Crystal; Symmetry; Case; Theory; Remark; E_vac − E_VBM [eV]
monoclinic BiSb (010) surface; P21/m; t_film = 6.7 Å; DFT-PBE; -; 4.5
ordered Mg0.8Zn0.2O; -; (100) thin film, t_film ≈ 13 Å, surface ∥ parent {211}_cubic; HSE06@PBE; -; 5.7
Sr2CaF6; P-3m1; (11-20) surface, 3.9 Å film; HSE06@PBE; -; 8.9
monoclinic TaLaO4 (001) surface; -; t_film = 7.6 Å; revPBE; -; 5.5
monoclinic Sn7S2Se5 (110) surface; C2/m; t_film = 8.1 Å; DFT-PBEsol; -; 4.8
perovskite MnCaO3 (100) surface; Pnma; t_film = 7.9 Å; DFT (LDA); not the ground state; 5.5
orthorhombic ordered Hf0.5Zr0.5O2 (100) surface; Pmmn; t_film = 7.1 Å; HSE06@PBE; -; 7.0
monoclinic SnMgO2 (010) surface; P21/m; t_film = 7.0 Å; DFT-PBE; -; 4.6
monoclinic TaAlO4 (100) surface; C2/m; t_film = 17.4 Å; HSE06@PBE; -; 8.9
orthorhombic ordered Ge0.5Si0.5O2 (010) surface; Cmmm; t_film = 15.3 Å; PBE0@PBE; -; 9.4
trigonal ordered GaTe0.5Se0.5; P-3m1; ultrathin sheet, number of layers: 3; PBE+D3; doubtful; 4.7
tetragonal BiSrS2F; P4/nmm; ultrathin sheet, number of layers: 2; HSE06@PBE; -; 5.4